{"formula": "α-cristobalite SiO2 (101) with silanol number αOH = 4.9 nm⁻² (single silanols)", "case": "C atom (in C12H34N4Zr; bonded to 2 H, N and C; one of 4 alike) of reacted Zr(NEtMe)4 (turned into C12H34N4Zr (with H2 from the slab, on O)), coverage 0.61 per nm²", "xc": "r2SCAN on r2SCAN+rVV10 geometries", "remark": "other products may be lower", "Bader atomic charge q(C) in the electronic ground state [e]": 0.39, "QTAIM charge of C in the presence of the core hole, including the hole's charge [e]": -0.72, "Bader electron gain ΔN of the adsorbate in response to core ionization (overestimates the transferred charge)": 0.08, "spread of the C 1s initial-state shifts across like atoms (highest minus lowest) [eV]": 0.53}
{"formula": "HfF4 adsorbed on bare α-MoO3(010)", "case": "coverage 0.77 per nm², intact", "xc": "r2SCAN+rVV10", "remark": "not checked against measurements", "adsorption energy (negative if bound) [eV]": -0.92}